DFT results

PBEsol predicts that Li12Sb3As in Pm-3m has a bulk modulus B of 36 GPa.